| formula | space group | system | functional | remark | result |
|---|---|---|---|---|---|
| α-cristobalite SiO2(101) surface with 4.9 single silanol groups per nm² | - | N atom (in C6H18N3Si; bonded to 2 C and Si; accepting an H bond from O) of the adsorbed product of the step O-H* + SiH(NMe2)3 → O-Si(NMe2)3* + H2, areal coverage of 0.61 per square nanometer | PBEsol ΔSCF on r2SCAN+rVV10 geometries | not checked against measurements; the product may have lower forms | ΔBE(N 1s) vs. N bonded to 2 C and Si in SiH(NMe2)3(g) 0.56 eV |
| bare W(110) | - | N atom (in H7NSi3; bonded to 3 Si, and to W of the surface) of reacted trisilylamine (split into H8NSi3 (on W) and H (on W)), coverage 0.88 per nm² | r2SCAN ΔSCF on r2SCAN+rVV10 geometries | not checked against measurements; other products may be lower | work-function-corrected N 1s binding energy shift vs. N with 3 bonded Si neighbours in SiH3(NSi2H6) vapour (Φ of the adsorbate-free surface added) -1.58 eV; nitrogen 1s chemical shift (initial-state part, relative to nitrogen bonded to 3 Si in SiH3(NSi2H6) vapour, after adding the work function of the surface without adsorbates) 1.37 eV; core-hole relaxation component of the nitrogen 1s binding energy shift relative to N bonded to 3 Si in an isolated SiH3(NSi2H6) molecule, vacuum-aligned by adding the work function of the adsorbate-free slab -2.95 eV |
| bare NiAl (110) substrate | - | N atom (bonded to 2 C and Si, and to Al of the surface) of intact adsorbed SiH3(NEt2), areal coverage of 1.08 per square nanometer | PBEsol ΔSCF on r2SCAN+rVV10 geometries | not checked against measurements | core-level N 1s binding-energy shift (relative to N bonded to 2 C and Si in gaseous SiH3(NEt2), after adding the adsorbate-free surface's work function) -0.12 eV |
| bare Ru(0001) | - | N atom (bonded to 3 Ru of the surface) of adsorbed atomic N, coverage 0.99 per nm² | RPBE ΔSCF on r2SCAN+rVV10 geometries | not checked against measurements | work-function-corrected N 1s binding energy shift vs. N with 3 bonded H neighbours in NH3 vapour (Φ of the adsorbate-free surface added) -3.56 eV |
| bare C54-TiSi2(001) | - | N atom (bonded to O, and to 2 Si and Ti of the surface) of intact adsorbed NO, coverage 0.64 per nm² | r2SCAN ΔSCF on r2SCAN+rVV10 geometries | not checked against measurements; the thin slab distorts; the surface is metastable, as it has a lower form; at best metastable, as a reacted form is lower | work-function-corrected N 1s binding energy shift vs. N with 3 bonded H neighbours in NH3 vapour (Φ of the adsorbate-free surface added) -3.10 eV; nitrogen 1s chemical shift (initial-state part, relative to nitrogen bonded to 3 H in NH3 vapour, after adding the work function of the surface without adsorbates) 2.19 eV; core-hole relaxation component of the nitrogen 1s binding energy shift relative to N bonded to 3 H in an isolated NH3 molecule, vacuum-aligned by adding the work function of the adsorbate-free slab -5.29 eV |
| Si3N4 on the polar faces of Al0.25Ga0.75N | - | N atom (bonded to 3 Ga at 1.88 Å; 5.6 Å from the defect's centre; 0.8 Å into the Al0.25Ga0.75N from the interface at the N face (000-1) of Al0.25Ga0.75N) at an N vacancy (charge -1; 2.3 Å into the amorphous Si3N4 from the interface at the N face (000-1) of Al0.25Ga0.75N) in a stack | HSE06 ΔSCF | atoms' shifts narrowly missed their lab check; one small model of the interface; includes a wider rearrangement of the stack; a bond of the stack has broken | N 1s core-level shift (CLS) from the mean binding energy inside the Al0.25Ga0.75N in the absence of the defect -0.94 eV |
| BN | F-43m | vacancy of N, charge +3, atom: N with 4 B at 1.46 to 1.64 Å, 2.5 Å from the defect | HSE06 ΔSCF on r2SCAN geometries | such values missed their lab check | N 1s BE shift vs. pristine crystal 2.19 eV |
| Si-I | - | N_Si-S_Si complex, charge +1, atom: N with 3 Si at 1.83 to 1.84 Å, part of the defect | r2SCAN ΔSCF | such values missed their lab check; one k-point can split like atoms by about 0.3 eV | N 1s XPS chemical shift vs. N on the Si site (q = -1) 0.81 eV; initial-state component of the N 1s XPS chemical shift, referenced to nitrogen substituting for silicon in the -1 charge state 0.65 eV; core-hole screening contribution to the N 1s binding-energy shift with respect to substitutional N_Si with charge -1 0.16 eV |
| wurtzite GaN | - | B_Ga, charge 0, atom: N with 1 B at 1.66 Å and 3 Ga at 2.00 Å, 1.7 Å from the defect | r2SCAN ΔSCF | such values missed their lab check | N 1s BE shift vs. pristine crystal 0.19 eV; initial-state N 1s binding-energy shift with respect to the pristine crystal 0.22 eV; final-state term of the N 1s CLS (referenced to the defect-free bulk) -0.03 eV |
| beta-Ga2O3 | C2/m | N on O's site next to Sn on Ga's site, charge 0, on the O site with 4 Ga at 1.87 to 2.07 Å and the Ga site with 6 O at 1.94 to 2.07 Å, atom: N with 3 Ga at 1.87 to 2.00 Å and 1 Sn at 2.06 Å, part of the defect | HSE06 ΔSCF on r2SCAN geometries | such values missed their lab check | N 1s XPS chemical shift vs. N on the O site (q = -1) 0.78 eV |
| InGaZnO4 | P2/m | N on O's site next to interstitial H, Ga and Zn ordered in rows, charge 0, on the O site with 2 Ga at 1.90 Å and 2 Zn at 1.99 to 2.34 Å, atom: N with 1 H at 1.02 Å, 2 Ga at 1.92 Å and 1 Zn at 2.01 Å, part of the defect | HSE06 ΔSCF on r2SCAN geometries | such values missed their lab check | N 1s XPS chemical shift vs. N on the O site (q = -1) 1.71 eV |
| 4H-SiC | P63mc | N_i-O_i complex, 4H polytype, charge +1, on the C site with 4 Si at 1.89 Å, atom: N with 2 C at 1.44 to 1.49 Å and 1 Si at 1.63 Å, part of the defect | PBEsol ΔSCF on r2SCAN geometries | such values missed their lab check | N 1s XPS chemical shift vs. N on the C site (q = +1) -0.67 eV |
| SiO2 on the polar faces of GaN | - | N atom (bonded to 4 Ga at 1.94 to 1.95 Å; 5.0 Å from the defect's centre; 4.0 Å into the GaN from the interface at the Ga face (0001) of GaN) at interstitial H (charge -1; 5.2 Å into the GaN from the interface at the Ga face (0001) of GaN) in a stack | HSE06 ΔSCF | atoms' shifts narrowly missed their lab check; one small model of the interface | N 1s core-level shift (CLS) from the mean binding energy inside the GaN in the absence of the defect -0.36 eV |
| β-Si3N4(0001) slab terminated by 6.0 NH2 and 6.0 NH per square nanometer of surface | - | N atom (in C7H14HfN3; bonded to 2 C and Hf; accepting an H bond from N) of the adsorbed product of the step N-Hf(C5H5)(NMe2)2* + N2H4 → N-Hf(C5H5)(NMe2)(NHNH2)* + HNMe2 (earlier: HfCp(NMe2)3 binds at N-H and loses NMe2 as HNMe2), areal coverage of 0.67 per square nanometer | r2SCAN ΔSCF on r2SCAN+rVV10 geometries | not checked against measurements; the product may have lower forms | BE(N 1s) − BE(N 1s of N bound to 2 C and one Hf in gas-phase HfCp(NMe2)3) -1.33 eV; N 1s XPS binding energy shift due to initial-state effects, relative to N attached to 2 C and Hf in HfCp(NMe2)3 precursor vapor -0.54 eV; ΔBE_final(N 1s) (screening term, vs N bonded to 2 C and Hf in gas-phase HfCp(NMe2)3) -0.79 eV |
| clean (0001)-oriented α-Al2O3 surface | - | N atom (bonded to 2 C and Hf, and to Al of the surface; one of 3 alike) of intact adsorbed Hf(NEtMe)4, areal coverage of 0.73 per square nanometer | PBEsol ΔSCF on r2SCAN+rVV10 geometries | not checked against measurements | change in N 1s binding energy from its value for N bonded to 2 C and one Hf in tetrakis(ethylmethylamido)hafnium(IV) vapour 0.68 eV |
| hydroxylated m-HfO2(-111) with terminal and bridging OH coverages of 2.3 and 2.3 nm⁻² | - | N atom (in C12H30HfN3; bonded to 2 C and Hf) of the adsorbed product of the step O-H* + Hf(NEt2)4 → O-Hf(NEt2)3* + HNEt2, areal coverage of 0.76 per square nanometer | r2SCAN ΔSCF on r2SCAN+rVV10 geometries | not checked against measurements; the product may have lower forms | core-level N 1s binding-energy shift (relative to N bonded to 2 C and Hf in gaseous Hf(NEt2)4) -0.07 eV; initial-state part of the N 1s shift (relative to N bonded to 2 C and Hf in gaseous Hf(NEt2)4) 0.72 eV; final-state (screening) part of the N 1s shift (relative to N bonded to 2 C and Hf in gaseous Hf(NEt2)4) -0.79 eV |
| uncovered (110) face of molybdenum | - | N atom (bonded to 2 C and Sn, and to Mo of the surface; one of 2 alike) of intact adsorbed Sn(NMe2)4, areal coverage of 0.89 per square nanometer | RPBE ΔSCF on r2SCAN+rVV10 geometries | not checked against measurements; at best metastable, as a reacted form is lower | Fermi-referenced nitrogen 1s binding energy plus the adsorbate-free surface's work function, minus the 1s binding energy of nitrogen bonded to 2 C and Sn in gaseous Sn(NMe2)4 -0.80 eV |
| Si3N4/Si(001) stack | - | N atom (bonded to 3 Si at 1.74 to 1.76 Å; 5.9 Å from the defect's centre; 0.8 Å into the amorphous Si3N4 from the interface) at a Si vacancy with added 2 H (charge -1; spin moment 1 μB; 4.3 Å into the Si from the interface) in a stack | HSE06 ΔSCF | atoms' shifts narrowly missed their lab check; one small model of the interface; the mean of any spin-split line | N 1s binding energy shift relative to the average inside the defect-free amorphous Si3N4 -0.49 eV |
| bare Rh(111) | - | N atom (in C8H24N4Ta; bonded to 2 C and Ta, and to Rh of the surface; one of 2 alike) of reacted Ta(NMe2)5 (split into C8H24N4Ta (on Rh) and C2H6N (on Rh)), coverage 1.01 per nm² | PBEsol ΔSCF on r2SCAN+rVV10 geometries | not checked against measurements; other products may be lower | ΔEB(N 1s) relative to the site-averaged EB of N bound to 2 C and Ta in PDMAT vapor, after adding the adsorbate-free surface's work function 0.82 eV |
| orthorhombic Si2N2O | Cmc21 | C_N-H_i complex, charge 0, atom: N with 3 Si at 1.73 to 1.74 Å, 2.7 Å from the defect | PBEsol ΔSCF on r2SCAN geometries | such values missed their lab check | N 1s BE shift vs. pristine crystal 0.15 eV |
| GaN(0001)–Al2O3 interface structure | - | N atom (bonded to 3 Ga at 1.94 to 1.98 Å and 1 Al at 1.99 Å; 2.4 Å from the defect's centre; 0.7 Å into the GaN from the interface at the N face (000-1) of GaN) at interstitial H (charge -1; 2.2 Å into the GaN from the interface at the N face (000-1) of GaN) in a stack | HSE06 ΔSCF | atoms' shifts narrowly missed their lab check; one small model of the interface; the glass has partly ordered | N 1s chemical shift relative to the same atom in the absence of the defect -0.70 eV |
| TiN(001)/a-HfO2/TiN(001) stack with 5.2 extra O atoms per nm² | - | N atom (bonded to 1 Si at 1.74 Å and 3 Ti at 2.03 to 2.11 Å; bonded to the added Si; in the electrode's outer plane) at Si on Ti's site (0.9 Å outside the electrode's outer plane) in a stack | LAK ΔSCF on r2SCAN geometries | atoms' shifts narrowly missed their lab check; one small model of the interface; the stack has a lower, rebuilt form; includes a wider rearrangement of the stack; atoms move off their sites | N 1s chemical shift relative to the same atom in the absence of the defect -0.10 eV |
| 2H-AlN | - | Sn_Al, charge -1, atom: N with 3 Al at 1.84 to 1.87 Å and 1 Sn at 2.16 Å, 2.2 Å from the defect | HSE06 ΔSCF on r2SCAN geometries | such values missed their lab check | N 1s BE shift vs. pristine crystal -0.96 eV |
| Ge-I | - | N_Ge-O_i complex, at the measured lattice, charge -1, atom: N with 3 Ge at 1.90 to 1.95 Å, part of the defect | PBEsol ΔSCF on r2SCAN geometries | such values missed their lab check; one k-point can split like atoms by about 0.3 eV | N 1s XPS chemical shift vs. N on the Ge site (q = -1) -0.08 eV |